With r2SCAN meta-GGA, we obtain for a Si vacancy near the SiO2/SiC (4H) interface on the polar faces, structure model 3 (Si face ((0001)) of 4H-SiC in contact with SiO2, interface 1, 0.6 Å in on the 4H-SiC side, 3 C + 1 O neighbours bonded) (remark: one site in one model; a metastable level in HSE06; the defect moves or rebonds away from this site; includes a wider rearrangement of the stack; the same calculation in HSE06 missed its lab check) a transition level above valence band of 4H-SiC (0/-1) of 1.82 eV.
With DD-r²SCAN, we obtain for a complex of Sn on the Ga site and a Zn monovacancy in ZnGaInO4 [P2/m, No. 10] (cation-ordered cell, M = 1 μB at charge 0, M = 0 μB at charge -1) (remark: one charge is never the lowest (negative U); such values missed their lab check) a relaxation energy (charge 0, from the geometry of charge -1) of 1.06 eV, a Huang Rhys factor (charge 0, from the geometry of charge -1) of 31, an effective phonon energy (charge 0, along the 0/-1 configuration coordinate) of 30 meV, a relaxation energy (charge -1, from the geometry of charge 0) of 1.23 eV, a Huang Rhys factor (charge -1, from the geometry of charge 0) of 32 and an effective phonon energy (charge -1, along the 0/-1 configuration coordinate) of 34 meV.
With transition-state theory on HSE06-D3(BJ)//r²SCAN+rVV10, we obtain for the ligand transfer F* + Ga(NMe2)3 → NMe2* + GaF(NMe2)2, which hands NMe2 to a top Al atom (originally bonded to 2 O and 2 F) on non-crystalline Al2O3 with 7.2 F atoms per square nanometre (simulation cell with a 1.11 nm² cross-section parallel to the surface) (remark: r2SCAN+rVV10 missed its lab check on barriers; a higher saddle may lie on the way; one patch of a glass that a learned potential made; the products lie above the transition state; the surface is metastable, as it has a lower form) a log10 of the rate constant of crossing the barrier in s⁻¹ (from the adsorbed state, 150 °C) of -3.1, a log10 of the rate constant of crossing the barrier in s⁻¹ (from the adsorbed state, 250 °C) of -0.4 and a log10 of the rate constant of crossing the barrier in s⁻¹ (from the adsorbed state, 350 °C) of 1.5.
Calculations on C on the O site in HfO2 [Pca2_1, No. 29] (O site, CN = 4 (Hf), d_avg = 2.18 Å, M = 0 μB (q = +4), 1 μB (q = +3), metastable at q = +3) with r2SCAN meta-GGA (remark: it has rearranged away from the named sites; such energies were too low in their lab check) yield a vertical photoionization energy (electron release from charge +3) of 2.67 eV and a vertical emission energy if radiative (hole capture at charge +3) of 2.27 eV.